{"formula": "CrMoO6", "sg": "P4mm", "xc": "PBE", "remark": "without LO-TO splitting", "highest zone-center phonon frequency [cm⁻¹]": 1027}
{"formula": "Re12Co12Al5", "sg": "I-43m", "xc": "PBE", "net magnetic moment [μB per atom]": 0.28}
{"formula": "BeIBr", "sg": "Ima2", "case": "ε_biax = -3.6% in the (001) plane", "xc": "optB86b-vdW", "calculated band gap [eV]": 4.31}
{"formula": "Li2GeWO6", "sg": "R-3", "case": "ε_biax = +3.6% in the (10-10) plane", "xc": "optB86b-vdW", "calculated smallest direct gap [eV]": 2.652}
{"formula": "Sb10Te3", "sg": "R-3m", "case": "ε_biax = +3% in the (0001) plane", "xc": "PET-OMat-S (machine-learned potential)", "energy relative to the unstrained cell [meV/atom]": 11.69, "mean in-plane stress, positive in tension [GPa]": 1.903}
{"formula": "Y2PCl3", "sg": "P4/mmm", "case": "ε_biax = +1.5% in the (100) plane", "xc": "rSCAN", "remark": "doubtful", "density of states within about 0.2 eV of the Fermi level [states/eV per atom]": 0.172}
{"formula": "NbWO4", "sg": "Cmmm", "case": "ε_biax = -2.4% in the (001) plane", "xc": "PBE", "lattice constant a [Å]": 6.868, "lattice constant b [Å]": 6.931, "lattice constant c [Å]": 2.865, "density [g/cm³]": 8.299, "mean distance to the nearest neighbour [Å]": 1.979, "shortest distance from W to its first shell of neighbours [Å]": 1.947}
{"formula": "aurivilliusite (Hg2OI)", "case": "under uniaxial strain of +1.6% in the [100] direction, other dimensions fixed", "xc": "PBE+D3(BJ)", "calculated band gap [eV]": 0.77}